Computed values

r²SCAN+rVV10 gives WNi3Zn2 (P4/mmm) a density of states within about 0.4 eV of the Fermi level of 0.509 states/eV per atom.